Simulation summary

GFN1-xTB (tight binding) predicts that monoclinic W3Se3S2Te (space group Cm) (remark: doubtful: it relaxed to a cell whose proportions differ from the given one's by over 8%) has a hole mass (harmonic mean over directions) of 0.540 m_e.
DFT-HSE06 predicts that CaLaBiZrO6 (space group R3) has a density of 6.325 g/cm³, a mean distance to the nearest neighbour of 2.172 Å, a lattice constant a of 5.940 Å, a lattice constant c of 14.83 Å and a mean distance from the Ca site to its 6 nearest neighbours of 2.352 Å.
vdW-DF-C09 gives cubic Ba2GaTaO6 (space group Fm-3m) a formation energy of -3.20 eV per atom.
rVV10 predicts that monoclinic Ga2TeSe4 (space group C2/m) has a volume of 27.2 Å³ per atom.
EV93 gives rhombohedral NaTbSe2 (space group R-3m) ((11-20) biaxial strain, ε = +1.5%) a largest spin moment on one atom of 5.741 μB.
DFT-HSE06 predicts that tetragonal VFeGa (space group I4mm) has an elastic constant C13 of 158.7 GPa, an elastic constant C33 of 266.7 GPa, an elastic constant C44 of 40.23 GPa, a Poisson's ratio (Hill average) of 0.340, a longitudinal speed of sound in a polycrystal of 6.163 km/s and a transverse speed of sound in a polycrystal of 3.034 km/s.
rMS-RPBEl gives cubic BaRhSi (space group P2_13) a density of states within about 0.4 eV of the Fermi level of 0.686 states/eV per atom.
DFT-PBEsol predicts that tetragonal CrZrNbN3 (space group I4mm) (remark: without LO-TO splitting) has a highest zone-center phonon frequency of 716 cm⁻¹.